Simulation summary

formula; system; functional; remark; result
orthorhombic antipolar HfO2 (space group No. 61, Pbca) containing lead on 9.38% of its cation sites and charge-balancing oxygen vacancies on 4.69% of its O sites; zero pressure, one Hf29Pb3O61 SQS; r²SCAN+rVV10; -; "average effective coordination number of Pb 5.7; mean Pb bond length 2.440 angstrom; average effective coordination number of Hf 6.4; mean Hf bond length 2.119 angstrom; average effective coordination number of O 3.2; mean O bond length 2.124 angstrom"
a shorted capacitor of wurtzite Al0.67Sc0.33N (0001) between N-ended HfN(111) electrodes; 8 cation planes thick, ordered alloy with zigzag chains of the rarer cation, rock-salt HfN strained to fit the film, abrupt single-domain model; TASK on r²SCAN+rVV10 geometries; "the same calculation in HSE06 missed its lab check; an electrode reconstructed"; "electron SBH at the interface on the tail side of the polarization vector 2.31 eV; conduction-band offset from the electrode Fermi level (P toward the interface) 1.39 eV; depth of the valence-band maximum below the electrode Fermi level (P away from the interface) 1.46 eV; p-type Schottky barrier with polarisation pointing towards the interface 2.38 eV"
gaseous SiFClBrI; name: bromochlorofluoroiodosilane; ωB97M-V//ωB97X-D3(BJ); -; "iodine 5p content of the orbital vacated by vertical electron removal 85 %; bromine 4p content of the orbital vacated by vertical electron removal 11 %; root-mean-square orbital radius r_rms of the electron removed by vertical ionization 1.9 angstrom"
magnesia; H_i–V_Mg pair, energetically preferred configuration in each charge state; HSE06; not checked against measurements; "trap level Et − Ev (+1/0) 0.24 eV; shift per unit pressure of the (+1/0) defect level measured from the valence band edge, ET − EV -5 meV/GPa; pressure coefficient of EC − ε(+1/0) 70 meV/GPa"